compound, symmetry, system, functional, remark, surface energy per unit area [J/m2]
(100)-oriented Cs2I6Pd surface, "I4/mmm, tetragonal", 4.4 Å film, CHGNet 0.3.0+D3(BJ) (machine-learned potential), -, 0.2
(001)-oriented Te4Ti5 surface, "I4/m, tetragonal", 5.6 Å film, GGA-PBE, -, 1.0
(100)-oriented Be2GeLiPb surface, "P4/nmm, tetragonal", 3.9 Å film, PET-MAD-S 1.6 (machine-learned potential), -, 0.5
(11-20)-oriented C2Ge2Pb3Sn surface, "P3m1, trigonal", 10.3 Å film, PET-OMAD-S (machine-learned potential), -, 0.6
Sn2Sb2Se5, Cm, "(010) surface, 5.9 Å film", WC, -, 0.2
(100)-oriented tetragonal HfO2 surface, -, 8.9 Å film, LAK, doubtful: it includes the strain energy of another functional's geometry, 1.8
(010)-oriented TiW5 surface, "Cmmm, orthorhombic", 13.5 Å film, EAM (force field), -, 2.7
WMo2, I4/mmm, "(110) surface, 6.6 Å film", PET-OMat-S (machine-learned potential), -, 3.0